Ni₂BaAs₂ (space group C2/c) by r²SCAN -> electric field gradient Vzz at Ba -2.20 ×10²¹ V/m², η of the EFG at Ba 0.32, abs(CQ) for Ba 12.6 MHz, highest-frequency Ba NQR line 6.40 MHz, electric field gradient Vzz at Ni 2.75 ×10²¹ V/m², η of the EFG at Ni 0.97